| formula | symmetry | functional | remark | result |
|---|---|---|---|---|
| LiSbS2 | C2/c | r2SCAN + SOC | The undoped crystal's own electrons and holes change the coefficient by 10 μV/K or more up to 10¹⁸ per cm³ at 600 K and up to 10¹⁹ at 900 K, and the second set's often at heavier doping and lower temperature too. Those values hang on the gap, and on giving electrons and holes the same relaxation time. r2SCAN usually makes a gap too narrow. HSE06 gives these bands a gap of 0.92 eV | intrinsic Seebeck coefficient at room temperature -16 uV/K |
| Bi2Te2Se | P2_1/m | r2SCAN + SOC | The undoped crystal's own electrons and holes change the coefficient by 10 μV/K or more up to 10¹⁹ per cm³ at 300 K, up to 10²⁰ at 600 K and up to 10²¹ at 900 K, and the second set's often at heavier doping and lower temperature too. Those values, of which some even have their sign reversed, hang on the gap, and on giving electrons and holes the same relaxation time. r2SCAN usually makes a gap too narrow. HSE06 gives these bands a gap of 0.17 eV | Seebeck coefficient S of the undoped material at 600 K along the axis of second-highest conductivity -1 uV/K |
| scandium(III) sulfide | Fddd | r2SCAN + SOC | - | S_a (undoped, 600 K) -340 uV/K; undoped b-axis Seebeck coefficient at 600 K -338 uV/K; undoped c-axis Seebeck coefficient at 600 K -227 uV/K |
| BaMg2Sn2 intermetallic | P4/nmm | HSE06 + SOC | - | intrinsic Seebeck coefficient at room temperature 3 uV/K; intrinsic Seebeck coefficient at 600 K 3 uV/K; intrinsic Seebeck coefficient at 900 K -2 uV/K |
| Cu2ZrSeS2 | C2/m | HSE06 + SOC | - | Seebeck coefficient α (undoped, direction of maximum σ, T = 900 K) -72 uV/K; Seebeck coefficient S of the undoped material at 600 K along the axis of second-highest conductivity 300 uV/K; thermopower S at 900 K (undoped, direction of third-highest electrical conductivity) 56 uV/K |
| beryllium diphosphide | P4_12_12 | HSE06 + SOC | - | S_a (undoped, 900 K) -117 uV/K |
| BiTeSe3 | P21/m | r2SCAN + SOC | The undoped crystal's own electrons and holes change the coefficient by 10 μV/K or more up to 10²¹ per cm³ at 300 K, up to 10²¹ at 600 K and up to 10²¹ at 900 K, and the second set's often at heavier doping and lower temperature too. Those values, of which some even have their sign reversed, hang on the overlap, and on giving electrons and holes the same relaxation time. r2SCAN can close a real gap. HSE06 gives these bands no gap | Seebeck coefficient α (undoped, direction of maximum σ, T = 300 K) 3 uV/K; Seebeck coefficient α (undoped, direction of maximum σ, T = 600 K) 4 uV/K; Seebeck coefficient S of the undoped material at room temperature along the axis of second-highest conductivity -7 uV/K; Seebeck coefficient S of the undoped material at 600 K along the axis of second-highest conductivity -8 uV/K |
| ordered AgIn0.5Al0.5O2 | P-3m1 | r2SCAN + SOC | The undoped crystal's own electrons and holes change the coefficient by 10 μV/K or more up to 10¹⁸ per cm³ at 900 K, and the second set's often at heavier doping and lower temperature too. Those values hang on the gap, and on giving electrons and holes the same relaxation time. r2SCAN usually makes a gap too narrow. HSE06 gives these bands a gap of 2.03 eV | intrinsic Seebeck coefficient at 600 K -563 uV/K |